Computed values

Crystal  Symmetry  Case  Method  Remark  Result
monoclinic HfO2  -  Sn substituting for Hf (SnHf), charge +1, spin 1/2, about C1 symmetry, nucleus: O with 3 Hf at 2.04 to 2.20 Å, 2.65 Å from the atom with the most spin  DD-PBE0 on HSE06 geometries  -  ¹⁷O A_iso -13.7 MHz; A_dip(¹⁷O) (A∥ = A_iso + 2A_dip) -15.4 MHz; electric quadrupole interaction constant eQV_zz/h of O-17 -2.04 MHz; site spin magnetisation (Voronoi-cell integration) 0.090 electrons
gaseous AlMe(NiPr2)  -  name: (diisopropylamido)(methyl)aluminium  B2GP-PLYP-D3(BJ)//ωB97X-D3(BJ)  not checked against measurements  vertical ionisation energy (VIE) 6.77 eV; adiabatic ionization energy 5.50 eV; electron affinity at the fixed neutral geometry 0.53 eV; adiabatic electron affinity 0.88 eV; vertical electron detachment energy of the anion 1.18 eV
formation of TaBr4 and HBr from TaBr5 and a free H atom via gas-phase abstraction  -  -  transition-state theory with Eckart tunneling on r2SCAN-D4//ωB97X-D3(BJ)  not checked against measurements; strong spin-orbit coupling is left out  log10 k_HPL at 100 °C (k in cm³/molecule/s) -8.9; log10 k_HPL at 200 °C (k in cm³/molecule/s) -9.1; log10 k_HPL at 300 °C (k in cm³/molecule/s) -9.1; log10 k_HPL at 400 °C (k in cm³/molecule/s) -9.2
Mo3Al  Pm-3n  unsupported nanowire of diameter 0.48 nm with its axis along [100], made, wire stoichiometry Al2Mo4, 6 atoms in the 1D unit cell, temperature 300 K, axial current flow  PBEsol on rescaled r2SCAN geometries  not checked against measurements  ballistic conductance G_b with E_F shifted by -0.2 eV 4.00 G₀; ballistic conductance G_b with E_F shifted by -0.1 eV 4.00 G₀; ballistic conductance G_b with E_F shifted by +0.1 eV 3.36 G₀; ballistic conductance G_b with E_F shifted by +0.2 eV 2.94 G₀
W  Im-3m  freestanding (110) thin film (t = 4.04 nm), 18 monolayers  r2SCAN meta-GGA  not checked against measurements  energy ΔE above the bulk crystalline phase (T = 0 K) 0.174 eV atom⁻¹; (E − E_bulk)/A at 0 K (A the nominal surface area) 3.53 J m⁻²
low-density amorphous InGaZnO4 (5.24 g/cm³)  -  O atom (bonded to 1 In and 2 Zn; 2.93 Å from the defect) at interstitial H (charge -1; as H on metal; nearest metals Zn at 1.7 Å, Zn at 1.8 Å, Zn at 3.5 Å, Ga at 3.6 Å and In at 3.7 Å)  r2SCAN meta-GGA  such values missed their lab check; a learned potential made the glass; usually not the lowest form at this charge; includes a lasting rearrangement of the glass  ¹⁷O quadrupolar coupling constant C_Q 3.44 MHz; asymmetry parameter η of the electric field gradient tensor 0.65
[Ga(C2H6O7P2)(H2O)4]⁺(aq) = [Ga(C2H6O7P2)(OH)(H2O)3](aq) + H⁺(aq)  -  ligand, in any protonation state: 1-hydroxyethane-1,1-diphosphonate  ωB97M-V/SMD//B3LYP-D4 with no outer waters and a literature proton hydration energy  this method missed its lab check; the method's mean absolute error on like measurements is 4.1 log units  −log₁₀ K_a (T = 25 °C) 0.5; standard reaction Gibbs energy at 25 °C 2.9 kJ mol⁻¹
Cu2SnTe3  Imm2  r²SCAN meta-GGA geometry, axes labelled b, c, a from longest to shortest  r2SCAN + Boltzmann transport with a constant relaxation time  this method missed its lab check on Hall coefficients for a constant mean free path; without dispersion, so weakly bound layers or chains may lie too far apart; its Fermi surface is small, so slight doping could change this greatly; it has a gap, or nearly one, in some functional, so may be no metal; a component's sign depends on the scattering that is assumed; so anisotropic that a polycrystal's value can lie far from the mean  ordinary R_H at 295 K (H ∥ a, low-field limit, negative if electron-like) -266 ×10⁻¹⁰ m³/C; low-field Hall coefficient R_0 for H ∥ b at T = 295 K -145 ×10⁻¹⁰ m³/C; low-field ordinary Hall coeff. (295 K, B ∥ c, n-type negative) -312 ×10⁻¹⁰ m³/C; ordinary Hall effect (OHE) coefficient averaged over orientations at 295 K (weak field, negative for electrons) -241 ×10⁻¹⁰ m³/C
neutral Cr atom interacting with a neutral Ta atom in vacuum  -  lowest-energy electronic solution found, head-on encounter, energy as E_CM  scalar-relativistic Hartree-Fock  not checked against measurements  turning-point distance for a collision energy of 300 eV 0.838 Å; turning-point distance for a collision energy of 1000 eV 0.627 Å; turning-point distance for a collision energy of 3000 eV 0.4521 Å
gaseous MnCp2  -  -  ωB97M(2)//PBE0-D3(BJ)  a ground state's spin is unsure  energy of the doublet relative to the sextet -104 kJ/mol
RhSi  Pnma  (100) surface, outer planes as cut: Si/Rh2/Si/Si at depths of 0.0/1.0/2.1/2.8 Å, axes: 5.6 × 3.1 × 6.4 Å  r2SCAN+rVV10//rev-vdW-DF2  not checked against measurements  workfunction 4.9 eV
conversion of H2O2 and GeH3(OH) to H2O and GeH3(OOH) in an aqueous medium  -  undissociated species, c = 1 mol/L, pure H2O as implicit solvent only  ωB97M-V/SMD//B3LYP-D4  checked against only a few measurements  ΔG of reaction (25 °C) 7.0 kJ mol⁻¹; reaction electronic energy -3.5 kJ mol⁻¹
Si-terminated fluorite CoSi2(111) / about 5 Å of melt-quenched TaN / Si-terminated fluorite CoSi2(111) junction  -  mean of 3 small samples, listed from the bottom up, close-packed rows parallel, the two leads aligned  r2SCAN + Landauer transport  this method missed its lab check on sharp joins of pure metals; a learned potential made the glass; the film has reacted with the leads  ASR (area-specific resistance) 3.81 fΩ m²
the aqueous cleavage of the Si-H bond of Si(OH)3-H by water  -  3 further explicit waters, in pure water, associative path  ωB97M-V/SMD//B3LYP-D4  this method missed its lab check  electronic complexation energy (reactant complex minus separated reactants) -43.0 kJ mol⁻¹; ΔE_elec of TS1 (Si–O formation, 2 H transfers) vs. separated reactants 34.8 kJ mol⁻¹; ΔE_elec of the intermediate (adduct) vs. separated reactants 25.3 kJ mol⁻¹; second-transition-state electronic energy ΔE measured from the isolated reactants (Si–H bond scission accompanied by H transfer) 58.0 kJ mol⁻¹; E_el(product complex) − E_el(separated reactants) -98.6 kJ mol⁻¹
hexagonal La2O3  P-3m1  Ni substituting for La (NiLa), lowest formation energy configuration for each q  r2SCAN meta-GGA  the supercell may bias an open shell's anisotropy; not checked against measurements  strain derivative of the formation energy in charge state 0 under tensile biaxial strain in the (001) plane 183 meV/%; strain derivative of the defect formation energy for uniaxial stress along [100] (tensile strain positive), charge state 0, minimum over defect orientations 34 meV/%; rate of change of the formation energy with uniaxial-stress tensile strain along [100], q = 0, highest value over orientations 35 meV/%
reaction Ta(CH3)Cl4* + H* → TaCl4* + CH4* on Al-terminated Al3Ta(110)  -  -  optB88-vdW//rev-vdW-DF2  this method puts whole depositions too far uphill; the program warned about an electronic state  reaction energy E_rxn, non-interacting separate adsorbates -1.31 eV
indium-doped wurtzite AlN (8.33% of cation sites)  -  (0001) thin film under +3% biaxial strain, one quasirandom Al44In4N48 supercell  DFT-LDA  the same calculation in r2SCAN+rVV10 missed its lab check  basal-plane high-frequency permittivity ε_∞,11, 3 ∥ c 4.77; electronic dielectric constant along [0001] 4.93
gas-phase DEA reaction Sn(SiCl3)Cl3 + e⁻ → Sn(SiCl3)Cl2⁻ + Cl  -  -  PBE0-D3(BJ)//ωB97X-D3(BJ)  not checked against measurements  0 K thermochemical limit for the reaction -0.22 eV
α-cristobalite SiO2(101) with 4.9 single silanols per nm²  -  surface O atom (bonded to H and Si, and to Ru of the adsorbate; level with the adsorbate-free surface's top heavy atom) beside the adsorbed product of the step O-Ru(C5H5)(CO)2* + H2O → O-Ru(OH)(CO)2* + CpH (earlier: RuCpEt(CO)2 binds at O-H and loses Et as C2H6), coverage 0.61 per nm²  HSE06 ΔSCF on r2SCAN+rVV10 geometries  its lab check passed, but had no case like this; the product may have lower forms  O 1s BE (vs. E_vac of the adsorbate-free surface, one-point calibration to experiment) 539.54 eV; O 1s binding energy shift relative to the substrate peak 1.59 eV
clean Si(001)-2×1, with one Ga atom just under the site  -  reaction PH3(g) → PH2* + H* (dissociative adsorption) at the two atoms of one dimer (bare Si and bare Si), 2.36 nm² cell  r2SCAN+rVV10  not checked against measurements; the adsorbed state is at another site  adsorption energy prior to reaction, negative for binding -1.29 eV
gaseous OsF2⁺  -  sextet, cation of: osmium difluoride  r2SCAN-D4//ωB97X-D3(BJ)  the doublet is spin-contaminated, so the true gap may differ much  ΔE_el(S = 5/2 → S = 1/2) 0.65 eV
the reaction AlCl4* → AlCl3* + Cl* on Al/Rh-terminated RhAl(110)  -  -  rev-vdW-DF2  this method missed its lab check  activation energy (E_a) relative to the adsorbed reactant state 0.49 eV
the reaction Mo(NH2)Br4* → MoBr4* + NH2* on Mo/N-terminated β-Mo2N(001)  -  -  optB88-vdW//rev-vdW-DF2  this method puts whole depositions too far uphill  reaction energy E_rxn, non-interacting separate adsorbates -0.51 eV
non-crystalline Al2O3  -  one N2 molecule, at rest in the lowest-energy site of one cell, centered 2.32 Å from the nearest atom of the pristine glass, shortest contact N–Al 2.14 Å  r2SCAN+rVV10  a learned potential made the glass; for the intact gas, which may also react with the glass  largest harmonic wavenumber of the guest species with the host immobilized 2470 cm^-1; rigid-host harmonic frequency ω of guest mode 2 (in descending order of frequency) 330 cm^-1; 3rd highest harmonic frequency from the guest-only partial Hessian 270 cm^-1; 4th largest harmonic wavenumber of the guest species with the host immobilized 240 cm^-1; 5th largest harmonic wavenumber of the guest species with the host immobilized 220 cm^-1; 6th largest harmonic wavenumber of the guest species with the host immobilized 160 cm^-1
CuAuSn  I4/mmm  (101) top surface, current along [010], single crystal with fully diffuse surfaces  r2SCAN + a Boltzmann size-effect model  not checked against measurements; its bulk resistivity comes from a calculation that missed its lab check  ρ_film (5 nm, 295 K) 21.4 μΩ-cm; ρ_film (10 nm, 295 K) 15.2 μΩ-cm; ρ_film (20 nm, 295 K) 12.0 μΩ-cm
surface reaction CCCHCO_ads → CHCO_ads + C2_ads over Mo(110)  -  -  harmonic transition-state theory on r2SCAN+rVV10//rev-vdW-DF2  the same calculation in rev-vdW-DF2 missed its lab check on barriers  log10 of the rate constant of the forward reaction in s⁻¹ at 200 °C 5.1; log10 of the rate constant of the forward reaction in s⁻¹ at 300 °C 6.5; log10 of the rate constant of the forward reaction in s⁻¹ at 400 °C 7.5; base-10 logarithm of the per-site reverse rate constant in s⁻¹ at 300 °C and unit coverages -0.4
Pd2Si  P-62m  freestanding (10-10) thin film (t = 0.56 nm), 7-atomic-layer slab, both surfaces Pd-terminated, unrelaxed spacing of 0.34 Å to the subsurface Si layer, T = 300 K, transport along [0001]  PBEsol on rescaled r2SCAN geometries  not checked against measurements  G_ball/W (ΔE_F = -0.2 eV) 3.28 G₀/nm; G_ball/W (ΔE_F = -0.1 eV) 3.24 G₀/nm; G_ball/W (ΔE_F = +0.1 eV) 2.29 G₀/nm; G_ball/W (ΔE_F = +0.2 eV) 2.27 G₀/nm
gas-phase dissociative electron attachment e⁻ + TaMeCl2 → TaMeCl + Cl⁻  -  -  PBE0-D3(BJ)//ωB97X-D3(BJ)  not checked against measurements; a ground state's spin is unsure  0 K thermochemical limit for the reaction 1.56 eV
surface reaction CH3CH2CO(ads) + O(ads) → CH3CHCO(ads) + OH(ads) on Co(0001)  -  -  harmonic transition-state theory on rev-vdW-DF2  this method missed its lab check on barriers  log10(k_f/s⁻¹) at 200 °C, per site at unit coverages 1.9; log10(k_f/s⁻¹) at 300 °C, per site at unit coverages 3.8; log10(k_f/s⁻¹) at 400 °C, per site at unit coverages 5.2; base-10 logarithm of the per-site reverse rate constant in s⁻¹ at 300 °C and unit coverages 6.3
amorphous In-Zn oxide (In:Zn = 1:1)  -  O atom (bonded to 1 In and 3 Zn; 3.41 Å from the defect) at interstitial H (charge -1; as H on metal; nearest metals Zn at 1.8 Å, In at 1.9 Å, Zn at 2.0 Å, Zn at 3.0 Å and In at 3.1 Å)  HSE06 on r2SCAN geometries  such values missed their lab check; a learned potential made the glass; it may ionize in a larger cell; usually not the lowest form at this charge  ¹⁷O quadrupolar coupling constant C_Q -2.06 MHz
neutral F atom interacting with a neutral La atom in vacuum  -  lowest-lying state found, unrestricted orbitals  scalar-relativistic r2SCAN  the basis may hold a barely bound electron too tightly  expectation value of the S² operator with the atoms 0.35 Å apart 0.00
gaseous GeH3(SH)  -  name: (sulfanyl)germane  ωB97M-V//ωB97X-D3(BJ)  the ion is at best metastable  Ge 4p weight in the excess-electron MO of the relaxed anion 39 %; S 3p weight in the excess-electron MO of the relaxed anion 30 %; Ge 4s weight in the excess-electron MO of the relaxed anion 16 %; H 1s weight in the excess-electron MO of the relaxed anion 12 %; √⟨r²⟩ of the excess-electron orbital at the anion's equilibrium structure 2.3 Å